Simulation summary

formula	symmetry	case	theory	remark	result
Mg5S4Te	I-4	-	TPSS	doubtful: it includes the strain energy of another functional's geometry	enthalpy of formation -1.4 eV atom⁻¹
K2TaNbO6	Imm2, #44	-	r²SCAN+rVV10	doubtful	direction-averaged hole mass mh (harmonic mean) 1.502 m₀
Y2In3GaN6	P4mm, #99	at p = 5 GPa	LDA	-	density of states within about 0.4 eV of the Fermi energy 0.208 states/eV per atom
RuAl2Mo2C5	R3m	-	SevenNet-0 (machine-learned potential)	-	volume per atom 10 A^3/atom
MoFeIrSi	R3m, #160	-	PET-OMat-S (machine-learned potential)	-	isotropic shear modulus μ (Hill approximation) 85.69 GPa; modulus of elasticity (Hill average) 227.3 GPa; elastic constant C11 338.5 GPa; elastic constant C12 161.9 GPa; elastic constant C13 153.9 GPa; elastic constant C33 343.4 GPa
Zr2MnRh	P4/mmm	P4/mmm order with 67% unlike pairs	PBEsol	-	density of states within about 0.4 eV of the Fermi energy 0.721 states/eV per atom; energy per atom referenced to the P4/mmm-ordered phase with 33% unlike pairs 48.88 meV per atom
SbNS2F6	C2/m, #12	at p = 2 GPa	HSE06+D3	-	volume per atom 16 A^3/atom
ScTi2Cr3	P4/mmm, #123	under biaxial strain of +3.6% in the (001) plane	r²SCAN	doubtful	theoretical band gap 0.0 eV
TaPd6Zn	P4/mmm, #123	at p = 12 GPa	HSE06	-	volume per atom 14 A^3/atom
Na3CrI6	P-31c	-	r²SCAN	-	volume per atom 37 A^3/atom
Y4PAsSb2	P2/m, #10	-	r²SCAN	-	theoretical band gap 0.0 eV
Cs3Au2Cl3IBr	I-4m2, #119	-	PET-MAD-S 1.6 (machine-learned potential)	without LO-TO splitting	highest optical phonon frequency at Γ 212 cm⁻¹
Al3Ga2N5	I-4m2, #119	-	PBEsol	-	isotropic shear modulus μ (Hill approximation) 113.5 GPa; modulus of elasticity (Hill average) 285.6 GPa; elastic constant C11 386.2 GPa; elastic constant C12 50.41 GPa; elastic constant C13 155.0 GPa
CuPbOS	P4/nmm, #129	-	rev-vdW-DF2	-	enthalpy of formation -0.5 eV atom⁻¹
MgSn2O3	C2/m, #12	under biaxial strain of -1% in the (001) plane	HSE06+D3	-	first-shell Mg bond distance (max.) 2.004 Å; out-of-plane strain normal to (001) 0.122 %
La4OsRhFe2Si8	Cm	+1.5% biaxial strain in the (001) plane	optPBE-vdW	-	volume per atom 19 A^3/atom